Simulation summary

Hf4PtPd (space group P4/mmm, tetragonal)
functional: PBEsol
C33: 177.1 GPa
C44: 85.14 GPa
ν_VRH: 0.319
speed of sound (longitudinal, polycrystalline): 4.018 km s⁻¹
transverse acoustic velocity vT in polycrystalline form: 2.072 km s⁻¹
Debye temperature derived from elastic moduli: 259.6 K

CsTlO2 (space group R-3m, rhombohedral)
functional: LDA
C33: 149.8 GPa
C44: 27.10 GPa
ν_VRH: 0.347
speed of sound (longitudinal, polycrystalline): 3.847 km s⁻¹
transverse acoustic velocity vT in polycrystalline form: 1.863 km s⁻¹
Debye temperature derived from elastic moduli: 241.1 K

YAg4Zn2 (space group I4/mmm, tetragonal)
functional: PBEsol
C33: 188.7 GPa
C44: 21.01 GPa
maximum zone-centre phonon frequency ω_max of the modelled cell: 208.3 1/cm
ν_VRH: 0.384
speed of sound (longitudinal, polycrystalline): 3.935 km s⁻¹
transverse acoustic velocity vT in polycrystalline form: 1.710 km s⁻¹

CdSnAsSb (space group R3m, rhombohedral)
functional: PBEsol
C33: 73.35 GPa
C44: 12.25 GPa
ν_VRH: 0.331
speed of sound (longitudinal, polycrystalline): 3.444 km s⁻¹
transverse acoustic velocity vT in polycrystalline form: 1.729 km s⁻¹
Debye temperature derived from elastic moduli: 183.9 K

SrMg4Ge3 (space group P4/mmm, tetragonal)
functional: r2SCAN
C33: 109.9 GPa
C44: 44.12 GPa
ν_VRH: 0.186
speed of sound (longitudinal, polycrystalline): 5.468 km s⁻¹
transverse acoustic velocity vT in polycrystalline form: 3.396 km s⁻¹
Debye temperature derived from elastic moduli: 394.7 K

Sn2TaS3Te3 (space group P3m1, trigonal)
functional: rVV10
C33: 42.90 GPa
C44: 8.97 GPa
ν_VRH: 0.327

MgYPtGe2 (space group I-4m2, tetragonal)
functional: r2SCAN
C33: 190.6 GPa
C44: 63.90 GPa
ν_VRH: 0.276
speed of sound (longitudinal, polycrystalline): 4.752 km s⁻¹
transverse acoustic velocity vT in polycrystalline form: 2.643 km s⁻¹
Debye temperature derived from elastic moduli: 330.4 K

Sc2AsPO6 (space group R3m)
functional: PBEsol
C33: 86.56 GPa
C44: 21.01 GPa
maximum zone-centre phonon frequency ω_max of the modelled cell: 829.8 1/cm
E_mix (ref. ScAsO3 and ScPO3, both R3m): 4.044 meV/atom
ν_VRH: 0.361
speed of sound (longitudinal, polycrystalline): 6.136 km s⁻¹

Hf2Co (space group I4/mcm, tetragonal)
functional: PBEsol
C33: 216.3 GPa
C44: 34.81 GPa
ν_VRH: 0.392

La3CuAl3Ge2 (space group P-62m)
functional: PBEsol
C33: 141.9 GPa
C44: 73.53 GPa
ν_VRH: 0.282
speed of sound (longitudinal, polycrystalline): 4.614 km s⁻¹
transverse acoustic velocity vT in polycrystalline form: 2.542 km s⁻¹
Debye temperature derived from elastic moduli: 301.6 K

LaZrPt2Ge2 (space group P-3m1, trigonal)
functional: HSE06
C33: 164.9 GPa
C44: 47.79 GPa
ν_VRH: 0.304
speed of sound (longitudinal, polycrystalline): 4.409 km s⁻¹
transverse acoustic velocity vT in polycrystalline form: 2.339 km s⁻¹
Debye temperature derived from elastic moduli: 286.5 K

MgLaCo2P2 (space group P-3m1)
functional: HSE06
C33: 231.3 GPa
C44: 78.09 GPa
ν_VRH: 0.261
speed of sound (longitudinal, polycrystalline): 6.035 km s⁻¹
transverse acoustic velocity vT in polycrystalline form: 3.433 km s⁻¹
Debye temperature derived from elastic moduli: 456.7 K